According to DFT (r2SCAN), Ti₅Ta₂Ir₂C₆ (space group R-3m) has a volume of 11.4 Å³ per atom.
According to DFT (r2SCAN), Sc₂AlSi₂ (space group P4/mbm) has a shear modulus of 80 GPa and a Young's modulus of 193 GPa.
At the HSE06+D3 level, AgCu₂SbS₄ (space group I-4) shows a calculated least direct gap of 0.85 eV, a calculated band gap with spin-orbit coupling of 0.83 eV, a density of 5.00 g/cm³ and an energy above competing phases of 24 meV/atom.
At the DFT (r2SCAN) level, a (11-2)-oriented Sr₂IrTaO₆ surface (space group P2₁/c) shows a surface energy of 1.75 J/m².
At the r²SCAN+rVV10 level, CsAcO₂ (space group P6₃/mmc) shows a shear modulus of 27 GPa and a Young's modulus of 72 GPa.
According to hybrid DFT (HSE06), Cr₂Zr₂TiO₁₂ (space group C2/c) has a calculated least direct gap of 3.26 eV.
According to DFT (r2SCAN), V₄Ir (space group I4/m) has a formation energy of -0.42 eV per atom.
In experiments on GeS (Pnma), the band gap is 1.6 eV. According to hybrid DFT (HSE06), GeS (space group P6₃mc) has a calculated band gap of 0.48 eV.
According to r²SCAN+rVV10, B₂ONH (space group Pnma) has a volume of 9.4 Å³ per atom.
At the hybrid DFT (HSE06) level, BaHf₂SnS₆ (space group Pmc2₁) shows a calculated band gap of 1.47 eV.
At the DFT (r2SCAN) level, NdThTaSiO₈ (space group C2) (remark: 4f moments left out) shows a magnetic moment of 0.00 μB per atom.
According to HSEsol, Mg₃V₂O₈ (space group Cmce) has a magnetic moment of 0.00 μB per atom.
At the r²SCAN+rVV10 level, BiB₃O₆ (space group C2) shows a shear modulus of 38 GPa and a Young's modulus of 92 GPa.
According to the study of adsorption in HSE06+D4 (starting from r²SCAN's structures), a (20-1)-oriented MoAlSi surface (space group C2) has an adsorption energy of H by HSE06+D4 of -0.59 eV, an adsorption energy of N by HSE06+D4 of -1.46 eV and an adsorption energy of H less that of N by HSE06+D4 of 0.87 eV.
According to r²SCAN+rVV10, GaTeBr (space group Pnnm) has a formation energy of -0.67 eV per atom.
According to G0W0 with spin-orbit coupling, HfGe₄O₁₀ (space group C2/m) has a calculated band gap of 6.35 eV.
At the r²SCAN+U level, Ca₅Mn₄FeO₁₀ (space group C2/m) shows a density of 4.34 g/cm³ and an energy above competing phases of 30 meV/atom.
At the DFT (r2SCAN) level, HfZr₂N₂ (space group R-3m) shows a magnetic moment of 0.00 μB per atom.
At the r²SCAN+rVV10 level, the (10-10) surface of Cs2Sc4O7 (space group P-31m) shows an ionization energy of 3.91 eV.
According to r²SCAN, harmonic, CaTeF6 (space group Fm-3m) has a lowest optical phonon at Γ (negative if imaginary) by r2SCAN of -20 cm⁻¹, a highest phonon at Γ without the LO shift by r2SCAN of 577 cm⁻¹, a lowest phonon among the waves that double the cell (negative if imaginary) by r2SCAN of -102 cm⁻¹, a most imaginary phonon (negative, or 0 if there is none) by r2SCAN of -102 cm⁻¹ and a top of the phonon spectrum by r2SCAN of 580 cm⁻¹.
At the DFT (r2SCAN) level, LiIr (space group P-6m2) shows a shear modulus of 67 GPa and a Young's modulus of 176 GPa.
At the rev-vdW-DF2 level, Cs3Na2GeAs3 (space group C2/m) shows a magnetic moment of 0.00 μB per atom.
According to DFT (r2SCAN), KGaO₂ (space group Pbca) has an electronic permittivity by r2SCAN of 2.95.
According to DFT (r2SCAN), a (011)-oriented cuspidine-type La₄Ga₂O₉ surface has an ionization energy of 4.92 eV.